Relaxed structures from a DFT study of a free-standing 1.13 nm thick (112) film of NbAs (I41md); 10 atomic layers, unlike faces with the top one Nb-terminated, with 3.2 O atoms/nm² adsorbed in an ordered layer on the top face

They can include metastable forms, forms that only their symmetry keeps from distorting, and reference structures, such as a clean host or a free molecule. Many lattices were held, and may come from another functional.

A film (10 As, 10 Nb and 1 O atoms), relaxed in PBEsol:
21
Lattice="4.9062 0 0 0 6.3826 0 0 0 24.4" pbc="T T F"
As 3.761 0.364 7.384
As 2.409 3.553 7.389
Nb 4.887 2.647 7.943
Nb 1.286 5.842 7.943
As 1.233 1.299 9.723
As 0.03 4.492 9.716
Nb 3.692 0.396 10.04
Nb 2.476 3.591 10.046
As 3.709 2.24 11.937
As 2.471 5.434 11.953
Nb 1.246 1.343 12.332
Nb 0.025 4.537 12.32
As 1.265 3.185 14.169
As 0.004 6.361 14.175
Nb 3.702 2.274 14.555
Nb 2.458 5.513 14.595
As 3.697 4.093 16.388
As 2.659 0.981 16.636
Nb 1.275 3.367 16.741
Nb 0.282 6.208 16.77
O 1.093 4.935 17.975

A film (10 As, 10 Nb and 1 O atoms), relaxed in PBEsol:
21
Lattice="4.9062 0 0 0 6.3826 0 0 0 24.4" pbc="T T F"
As 3.715 0.329 7.453
As 2.376 3.522 7.458
Nb 4.847 2.612 8.005
Nb 1.239 5.801 8.002
As 1.194 1.259 9.771
As 4.897 4.451 9.779
Nb 3.65 0.355 10.111
Nb 2.435 3.548 10.119
As 3.669 2.196 12.017
As 2.43 5.394 12.032
Nb 1.205 1.294 12.366
Nb 4.881 4.504 12.378
As 1.267 3.14 14.182
As 4.88 6.327 14.204
Nb 3.706 2.281 14.669
Nb 2.415 5.461 14.715
As 2.464 0.978 16.582
Nb 1.197 3.219 16.655
As 3.675 4.089 16.656
Nb 0.008 0.063 16.931
O 0.182 0.129 18.674

A film (10 As, 10 Nb and 1 O atoms), relaxed in r2SCAN:
21
Lattice="4.9062 0 0 0 6.3826 0 0 0 24.4" pbc="T T F"
As 3.887 0.331 7.409
As 2.489 3.524 7.406
Nb 0.076 2.619 7.99
Nb 1.391 5.807 7.988
As 1.332 1.267 9.779
As 0.142 4.457 9.786
Nb 3.794 0.359 10.099
Nb 2.587 3.546 10.095
As 3.797 2.196 12.038
As 2.578 5.388 12.022
Nb 1.338 1.296 12.407
Nb 0.134 4.482 12.419
As 1.362 3.114 14.29
As 0.122 6.317 14.286
Nb 3.814 2.258 14.706
Nb 2.593 5.397 14.664
As 2.595 0.827 16.511
As 3.623 4.107 16.785
Nb 0.108 0.107 16.885
Nb 1.094 2.944 16.912
O 0.305 1.671 18.138

A film (10 As, 10 Nb and 1 O atoms, net moment 1.9 μB), relaxed in r2SCAN:
21
Lattice="4.9062 0 0 0 6.3826 0 0 0 24.4" pbc="T T F"
As 3.911 0.3 7.386
As 2.462 3.491 7.381
Nb 0.039 2.612 7.992
Nb 1.424 5.799 7.99
As 1.337 1.284 9.792
As 0.139 4.474 9.803
Nb 3.796 0.377 10.095
Nb 2.587 3.563 10.092
As 3.794 2.203 12.043
As 2.583 5.395 12.028
Nb 1.336 1.298 12.406
Nb 0.138 4.483 12.419
As 1.361 3.113 14.293
As 0.124 6.317 14.29
Nb 3.812 2.257 14.706
Nb 2.596 5.397 14.665
As 2.594 0.827 16.515
As 3.621 4.107 16.787
Nb 0.106 0.102 16.885
Nb 1.089 2.947 16.912
O 0.311 1.669 18.136
